Computed values

When interstitial H in amorphous InGaZnO4 (cooled at 3 K/ps) (168-atom sample no. 4, Fermi level at the conduction band minimum, against ½H2) is calculated with r2SCAN (remark: a learned potential made the glass; not checked against measurements), the defect formation energy at the lowest-energy site, q = +1 is -1.10 eV and the ΔEf(q = -1) at the lowest-energy site, with q = -1 limited to the hydride is 1.10 eV.